* Y3PdCu2Al3 (P-62m): DFT (r2SCAN) interband ε2 at 0.5 eV 59, interband ε2 at 0.75 eV 33, interband ε2 at 1 eV 27, interband ε2 at 1.25 eV 17, interband ε2 at 1.5 eV 14, interband ε2 at 2 eV 14
* RbBaAg₂Te₄ (#107): r2SCAN+rVV10 reflectivity (450 nm) 19 %, reflectivity (550 nm) 12 %, reflectivity (633 nm) 47 %, reflectivity (650 nm) 53 %
* AcFeSbO₆ (#163): r2SCAN+U electron occupation of the 5s subshell per antimony atom 0.7, occupied Sb 5s band center relative to the valence band maximum -7.99 eV, electron occupation of the 5p subshell per antimony atom 1.0, occupied Sb 5p band center relative to the valence band maximum -4.78 eV, electron occupation of the 2p subshell per oxygen atom 4.9, occupied O 2p band center relative to the valence band maximum -2.78 eV
* Y₆AgZn₃ (#11): DFT (r2SCAN) N_4d(EF) of Y in states/(eV·Y atom) 1.00, N_4d(EF) of Ag in states/(eV·Ag atom) 0.043, N_3d(EF) of Zn in states/(eV·Zn atom) 0.016
* Sn6NbOF15 (Cc): r2SCAN shifted to the HSE06 gap zero-frequency electronic refractive index 1.76, electronic dielectric constant 3.10, refractive index n (λ = 589 nm) 1.80, birefringence in the long-wavelength limit 0.087, 589 nm birefringence 0.102, Abbe number Vd 24
* BaYPuO₆ (#163): r2SCAN+U VBM offset between the two spin channels 0.08 eV, width of the fully spin-polarized energy window above the CBM 0.22 eV
* C₁₈H₂₈N₂O₂ (#2): r2SCAN+rVV10 splitting of the top two valence bands 0.78 eV
* K3CaMn2Cl9 (P-3m1): r2SCAN+U+rVV10 shifted to the HSE06 gap energy at which direct absorption first reaches 1 per micrometre 5.76 eV, calculated onset energy in excess of the band gap Eg 0.06 eV, energy at which direct absorption first reaches 10 per micrometre 6.16 eV, coefficient of direct absorption for 589 nm light 0.00 per μm, η_max of an ideal 0.5 μm thick solar cell (direct transitions only) 0.0 %
* Y₂ScAg (#44): DFT (r2SCAN) formation energy per atom -0.10 eV atom⁻¹
* KGaH₃BP₂O₁₀ (#15): DFT (r2SCAN) EFG tensor eigenvalue Vzz for P 3.11 ×10²¹ V/m², EFG asymmetry parameter η at the P site 0.37
* LaGaSi2 (P-3m1): DFT (r2SCAN) real dielectric function ε1(633 nm) -0.06, ε2 at 633 nm 17
* C₁₂H₁₅NO₄S (#2): r2SCAN+SOC spin splitting of the valence band 0.00 meV, spin-splitting parameter α of the valence band 0.00 eV Å, CB spin splitting 0.00 meV, spin-splitting coefficient αCB 0.00 eV Å